Computed values

compound & symmetry & functional & result \\
\hline
Cs2BaZn2Se4 & C2/m & LDA & calculated VBM–CBM gap 1.38 eV \\
Ta3Co3Rh2 & Amm2 & TM & formation energy per atom -0.26 eV per atom \\